Calculated properties

## 3C-Ag(100)/cubic perovskite RbCaF3(100) interface
r2SCAN+rVV10 results
shortest distance across: 2.79 Å
interface dipole: 1.22 eV

## hexagonal Zr(0001)/t-HfO2(101) interface, lattice match 3
r2SCAN+rVV10 results
shortest distance across: 2.13 Å
interface dipole: 0.976 eV

## orthorhombic Ag3Sn(100)/cubic Na2S(111) interface
r2SCAN+rVV10 results
shortest distance across: 2.72 Å
interface dipole: 1.59 eV

## 3C-Ag(111)/rhombohedral UO2F2(0001) interface
r2SCAN+rVV10 results
shortest distance across: 2.41 Å
interface dipole: -1.83 eV

## face-centered cubic Al(111)/orthorhombic CaTiO3(001) interface, lattice match 4
r2SCAN+rVV10 results
shortest distance across: 1.80 Å
interface dipole: 0.521 eV

## Pa-3 MgSe2(100) on Fd-3m Si(111)
r2SCAN+rVV10 results
shortest distance across: 2.27 Å

## tetragonal Ba2ZrO4(110)/orthorhombic Si2N2O(100) interface, lattice match 2
r2SCAN+rVV10 results
shortest distance across: 1.63 Å

## tetragonal Sr2TiO4(001)/sulvanite-type Cu3VSe4(100) interface
r2SCAN+rVV10 results
shortest distance across: 1.82 Å

## 3C-Ag(110)/mullite-type Bi2Al4O9(100) interface
r2SCAN+rVV10 results
shortest distance across: 2.35 Å
interface dipole: 1.08 eV

## Im-3m K(100) on Cm AlGa3N4(010) [wurtzite (11-20)]
r2SCAN+rVV10 results
shortest distance across: 2.58 Å
interface dipole: -1.80 eV

## tetragonal TiAl(110)/cubic GaP(110) interface
r2SCAN+rVV10 results
shortest distance across: 2.42 Å
interface dipole: -0.492 eV

## orthorhombic TiSi(001)/orthorhombic SrZnO2(100) interface
r2SCAN+rVV10 results
shortest distance across: 1.80 Å
interface dipole: 2.13 eV

## face-centered cubic Au(100)/orthorhombic BaCO3(101) interface, lattice match 2
r2SCAN+rVV10 results
shortest distance across: 2.36 Å
interface dipole: 1.36 eV

## Cmcm ZrTe5(021) on I-4 BAsO4(100)
r2SCAN+rVV10 results
shortest distance across: 2.13 Å
interface dipole: -1.23 eV

## orthorhombic FeB(110)/orthorhombic BiInO3(010) interface
r2SCAN+rVV10 results
shortest distance across: 1.37 Å
interface dipole: 0.990 eV

## bct In(101)/trigonal Te(10-10) interface
r2SCAN+rVV10 results
shortest distance across: 2.89 Å
interface dipole: -0.871 eV

## face-centered cubic Al(111)/hexagonal MoTe2(0001) interface
r2SCAN+rVV10 results
shortest distance across: 3.10 Å
interface dipole: -0.185 eV

## cubic Ca(111)/tetragonal Ba2HfS4(001) interface, lattice match 2
r2SCAN+rVV10 results
shortest distance across: 2.82 Å
interface dipole: 0.919 eV

## tetragonal Ga2Te5(121)/cubic InP(100) interface
r2SCAN+rVV10 results
shortest distance across: 2.33 Å

## tetragonal HgCdTe2(001) [zincblende (100)]/cubic Si(111) interface, lattice match 3
r2SCAN+rVV10 results
shortest distance across: 2.50 Å

## chalcopyrite AgGaTe2(101)/trigonal BiPO4(10-10) interface
r2SCAN+rVV10 results
shortest distance across: 1.92 Å

## Pm-3m ScPt(110) on Fm-3m MgO(100)
r2SCAN+rVV10 results
shortest distance across: 2.23 Å
interface dipole: 1.88 eV

## rhombohedral Pd20Te7(01-12)/tetragonal HgCdTe2(100) [zincblende (110)] interface
r2SCAN+rVV10 results
shortest distance across: 2.55 Å
interface dipole: -0.133 eV

## hexagonal NiAs(10-10)/cubic Y2O3(110) interface
r2SCAN+rVV10 results
shortest distance across: 1.85 Å
interface dipole: 2.24 eV